Relaxed structures from a DFT study of the etch step CH3F(g) → CH3 (on 1 Ru) + F (on 1 Ru) (CH3F breaking its C-F bond) on bare RuO2(110)

They can include metastable forms and reference structures, such as a clean host or a free molecule. Learned potentials proposed many of the starting structures, and made any amorphous part.

A slab (CFH3O72Ru36, net moment 10.1 μB), relaxed in r2SCAN+rVV10 with the first 36 atoms held:
113
Lattice="11.253 0 0 -4.1649 10.4539 0 0 0 25" pbc="T T F"
O 0 0 6
O 8.683 1.742 6
O 6.114 3.484 6
O 3.544 5.227 6
O 0.975 6.969 6
O -1.594 8.711 6
O 2.367 0.725 7.229
Ru 4.341 0.871 7.229
Ru 9.967 0.871 7.229
O 6.316 1.017 7.229
O -0.202 2.467 7.229
Ru 1.772 2.613 7.229
Ru 7.398 2.613 7.229
O 3.746 2.759 7.229
O 8.481 4.21 7.229
Ru -0.797 4.356 7.229
Ru 4.829 4.356 7.229
O 1.177 4.501 7.229
O 5.911 5.952 7.229
Ru 2.26 6.098 7.229
Ru 7.886 6.098 7.229
O -1.392 6.244 7.229
O 3.342 7.694 7.229
Ru -0.31 7.84 7.229
Ru 5.316 7.84 7.229
O 7.29 7.986 7.229
O 0.773 9.436 7.229
Ru -2.879 9.582 7.229
Ru 2.747 9.582 7.229
O 4.721 9.728 7.229
O 0 0 8.457
O 8.683 1.742 8.457
O 6.114 3.484 8.457
O 3.544 5.227 8.457
O 0.975 6.969 8.457
O -1.594 8.711 8.457
O 4.342 0.871 9.102
O 1.773 2.613 9.101
O -0.798 4.357 9.104
O 7.887 6.098 9.103
O 5.318 7.839 9.103
O 2.745 9.584 9.1
Ru 5.626 0 10.327
Ru 3.057 1.742 10.327
Ru 0.488 3.484 10.323
Ru 9.165 5.231 10.332
Ru 6.608 6.965 10.331
Ru 4.03 8.712 10.321
Ru 0 0 10.416
O 1.974 0.146 10.38
O 6.71 1.596 10.381
Ru 8.684 1.742 10.417
O -0.595 1.888 10.378
O 4.139 3.339 10.381
Ru 6.114 3.484 10.417
O 8.087 3.631 10.381
O 1.57 5.081 10.379
Ru 3.544 5.227 10.417
O 5.519 5.372 10.381
O -1 6.824 10.381
Ru 0.975 6.969 10.417
O 2.949 7.115 10.378
O 7.685 8.565 10.381
Ru -1.594 8.712 10.417
O 0.38 8.857 10.38
O 5.114 10.308 10.378
O 4.341 0.871 11.567
O 1.773 2.613 11.567
O -0.796 4.355 11.557
O 7.886 6.098 11.588
O 5.316 7.84 11.552
O 2.746 9.583 11.566
O -0.001 0.004 12.342
O 8.685 1.739 12.345
O 6.113 3.483 12.343
O 3.541 5.228 12.344
O 0.978 6.97 12.344
O -1.593 8.715 12.343
Ru 4.341 0.872 13.419
Ru 1.774 2.613 13.419
Ru -0.794 4.353 13.408
Ru 5.311 7.844 13.401
Ru 2.742 9.586 13.419
Ru 7.889 6.097 13.456
O 2.38 0.744 13.617
O 6.301 1.002 13.618
O -0.188 2.485 13.616
O 3.735 2.741 13.616
O 8.505 4.22 13.585
O 1.166 4.483 13.615
O 5.915 5.977 13.591
O -1.393 6.218 13.582
O 3.353 7.717 13.612
O 7.269 7.975 13.587
O 0.781 9.456 13.619
O 4.706 9.711 13.612
Ru 9.968 0.871 13.665
Ru 7.403 2.618 13.659
Ru 4.83 4.359 13.657
Ru 2.26 6.1 13.665
Ru -0.312 7.834 13.659
Ru -2.884 9.582 13.655
O 8.684 1.741 14.778
O 6.122 3.501 14.776
O 3.551 5.235 14.781
O 0.975 6.969 14.781
O -1.609 8.699 14.774
O 7.083 10.444 14.784
F 7.946 6.059 15.65
H 6.022 6.415 16.204
H 7.157 7.833 16.256
C 7.016 6.774 16.465
H 7.273 6.524 17.489

A slab (CFH3O72Ru36, net moment 10.1 μB), relaxed in r2SCAN+rVV10 with the first 36 atoms held:
113
Lattice="11.253 0 0 -4.1649 10.4539 0 0 0 25" pbc="T T F"
O 0 0 6
O 8.683 1.742 6
O 6.114 3.484 6
O 3.544 5.227 6
O 0.975 6.969 6
O -1.594 8.711 6
O 2.367 0.725 7.229
Ru 4.341 0.871 7.229
Ru 9.967 0.871 7.229
O 6.316 1.017 7.229
O -0.202 2.467 7.229
Ru 1.772 2.613 7.229
Ru 7.398 2.613 7.229
O 3.746 2.759 7.229
O 8.481 4.21 7.229
Ru -0.797 4.356 7.229
Ru 4.829 4.356 7.229
O 1.177 4.501 7.229
O 5.911 5.952 7.229
Ru 2.26 6.098 7.229
Ru 7.886 6.098 7.229
O -1.392 6.244 7.229
O 3.342 7.694 7.229
Ru -0.31 7.84 7.229
Ru 5.316 7.84 7.229
O 7.29 7.986 7.229
O 0.773 9.436 7.229
Ru -2.879 9.582 7.229
Ru 2.747 9.582 7.229
O 4.721 9.728 7.229
O 0 0 8.457
O 8.683 1.742 8.457
O 6.114 3.484 8.457
O 3.544 5.227 8.457
O 0.975 6.969 8.457
O -1.594 8.711 8.457
O 4.342 0.871 9.102
O 1.773 2.613 9.101
O -0.8 4.357 9.104
O 7.886 6.097 9.104
O 5.318 7.839 9.103
O 2.746 9.583 9.1
Ru 5.627 0 10.326
Ru 3.057 1.743 10.326
Ru 0.488 3.484 10.323
Ru 9.165 5.231 10.334
Ru 6.607 6.965 10.332
Ru 4.031 8.712 10.321
Ru 0 0 10.416
O 1.974 0.146 10.38
O 6.71 1.596 10.38
Ru 8.684 1.742 10.416
O -0.595 1.888 10.378
O 4.139 3.339 10.381
Ru 6.114 3.484 10.417
O 8.088 3.631 10.382
O 1.57 5.081 10.378
Ru 3.544 5.227 10.417
O 5.519 5.372 10.382
O -1 6.824 10.382
Ru 0.975 6.969 10.417
O 2.949 7.115 10.378
O 7.685 8.565 10.38
Ru -1.595 8.712 10.418
O 0.38 8.857 10.381
O 5.114 10.308 10.377
O 4.342 0.871 11.566
O 1.772 2.614 11.566
O -0.796 4.356 11.558
O 7.887 6.101 11.591
O 5.317 7.839 11.554
O 2.746 9.583 11.565
O -0.001 0.002 12.343
O 8.686 1.737 12.343
O 6.112 3.481 12.342
O 3.539 5.227 12.344
O 0.978 6.968 12.344
O -1.595 8.713 12.343
Ru 4.341 0.871 13.418
Ru 1.773 2.614 13.418
Ru -0.795 4.356 13.409
Ru 5.313 7.846 13.403
Ru 2.744 9.586 13.418
Ru 7.886 6.097 13.461
O 2.38 0.744 13.614
O 6.302 1.001 13.615
O -0.188 2.487 13.613
O 3.734 2.741 13.613
O 8.504 4.22 13.584
Ru 4.828 4.359 13.65
O 1.165 4.484 13.617
O 5.913 5.976 13.589
O -1.395 6.22 13.59
O 3.354 7.717 13.612
O 7.268 7.975 13.597
O 0.783 9.456 13.614
O 4.707 9.711 13.612
Ru 9.97 0.871 13.665
Ru 7.405 2.615 13.654
Ru 2.259 6.101 13.665
Ru -0.312 7.836 13.66
Ru -2.883 9.581 13.66
O 8.687 1.743 14.779
O 6.121 3.493 14.772
O 3.55 5.235 14.78
O 0.977 6.972 14.782
O -1.599 8.707 14.774
O 7.086 10.452 14.782
F 7.964 6.077 15.665
H 5.968 6.257 16.079
C 6.874 5.926 16.581
H 6.813 4.869 16.819
H 7.124 6.546 17.436
